First-principles data

compound	case	method	remark	forward barrier [eV]	reverse barrier [eV]
normal Al-O bond near the interface of a-Al$_2$O$_3$ on a-InGaZnO$_4$	0.3 Å into the amorphous InGaZnO4 from interface 1, total charge 0, reaction: among the atoms of Al-O + HF, a step that breaks In-O, In-O, In-O, In-O, In-O, O-Al and O-H and forms In-F, In-O, In-O, In-O, In-O, O-Al and O-H	r²SCAN+rVV10	one path at one site in one model; a more direct path may be much lower; may include a change elsewhere in the stack; not checked against measurements	1.79	1.56
near-interface dangling-bond defect on a Si atom bonded to three O atoms, in SiO$_2$ on (001) silicon (model 3)	3.6 Å into the amorphous SiO2 from interface 2, total charge 0, reaction: Si-H + HF → Si-F + H2	HSE06	one path at one site in one model; more than one step, with one saddle converged; not checked against measurements	1.74	2.58